{"compound": "tetragonal LuMn2GaGe", "space_group": "I4mm", "method": "r²SCAN", "bulk elastic modulus [GPa]": 86}